First-principles data

## the gas-phase ion-pair formation e⁻ + TiF2(NH2) → TiF(NH2)⁺ + F⁻ + e⁻
r2SCAN-D4//ωB97X-D3(BJ) results
remark: not checked against measurements
thermochemical threshold energy at 0 K: 10.32 eV

## gas-phase dissociative ionization e⁻ + IrCp(CO)(PH3) → IrCp(PH3)⁺ + CO + 2 e⁻
PBE0-D3(BJ)//ωB97X-D3(BJ) results
remark: not checked against measurements
thermochemical threshold energy at 0 K: 9.37 eV

## gas-phase dissociative electron attachment e⁻ + MoF5(NHtBu) → MoF4(NHtBu) + F⁻
r2SCAN-D4//ωB97X-D3(BJ) results
remark: not checked against measurements
thermochemical threshold energy at 0 K: 0.37 eV

## gas-phase dissociative ionization e⁻ + ZrCl2(OEt) → ZrCl(OEt) + Cl⁺ + 2 e⁻
ωB97M-V//ωB97X-D3(BJ) results
remark: not checked against measurements; a ground state's spin is unsure
thermochemical threshold energy at 0 K: 18.41 eV

## gas-phase reaction e + C₂H₅F → C₂H₅ + F⁺ + 2e, parent molecule: fluoroethane
PBE0-D3(BJ)//ωB97X-D3(BJ) results
thermochemical threshold energy at 0 K: 22.12 eV

## electron ionization of gaseous Ru(CO)₄(PF₃) with neutral loss of Ru(CO)₃(PF₃) to leave CO⁺ and 2 free electrons
PBE0-D3(BJ)//ωB97X-D3(BJ) results
remark: not checked against measurements
thermochemical threshold energy at 0 K: 15.55 eV

## the gas-phase dissociative electron attachment e⁻ + MoHF3 → MoHF2 + F⁻
PBE0-D3(BJ)//ωB97X-D3(BJ) results
remark: not checked against measurements
thermochemical threshold energy at 0 K: 1.88 eV

## the gas-phase dissociative ionization e⁻ + SiI → Si⁺ + I + 2 e⁻
ωB97M-V//ωB97X-D3(BJ) results
remark: not checked against measurements
thermochemical threshold energy at 0 K: 10.88 eV

## electron ionization of gaseous Ge(SiH₃)₄ with neutral loss of Ge(SiH₃)₃ to leave SiH₃⁺ and 2 free electrons
CCSD(T)//ωB97X-D3(BJ) results
remark: not checked against measurements
thermochemical threshold energy at 0 K: 11.09 eV

## the gas-phase dissociative electron attachment e⁻ + ZrF3Cl → ZrF2Cl + F⁻
PBE0-D3(BJ)//ωB97X-D3(BJ) results
remark: not checked against measurements
thermochemical threshold energy at 0 K: 3.28 eV

## electron ionization of gaseous Mo(CO)₄(NH₃) with neutral loss of Mo(CO)₃(NH₃) to leave CO⁺ and 2 free electrons
r2SCAN-D4//ωB97X-D3(BJ) results
remark: not checked against measurements
thermochemical threshold energy at 0 K: 15.57 eV

## gas-phase dissociative electron attachment e⁻ + Hf(MeCp)Me(OMe) → HfMe(OMe) + MeCp⁻
ωB97M-V//ωB97X-D3(BJ) results
remark: not checked against measurements
thermochemical threshold energy at 0 K: 2.76 eV